{"formula": "wurtzite BeO", "sg": "#186", "case": "magnesium-for-beryllium substitution, charge -2", "xc": "r2SCAN meta-GGA", "interatomic separation r(Mg-O) for the 2 O atoms closest to Mg [Å]": 1.86, "spring constant along the Mg–O axis for each of the 2 nearest O atoms [eV/Å²]": 12.7, "distance between Mg and its 3rd closest O neighbor [Å]": 1.89, "spring constant for stretching between magnesium and the 3rd closest oxygen atom [eV/Å²]": 10.0, "separation between magnesium and its 4th closest neighboring oxygen atom [Å]": 1.92, "Mg–O stretching force constant for the 4th nearest O atom [eV/Å²]": 8.4}